DFT results

When [In(NH3)3(OH)(H2O)2]²⁺(aq) (octahedral coordination, spin singlet) is calculated with ωB97M-V/SMD//B3LYP-D4 with no outer waters, the q_IAO(In) is 1.62 e, the average net charge per ammonia ligand from IAO population analysis is 0.24 e, the IAO charge on the hydroxide ligand is -0.63 e, the average H2O ligand charge (IAO) is 0.15 e and the charge of the most positive hydrogen atom in the intrinsic atomic orbital basis is 0.434 e.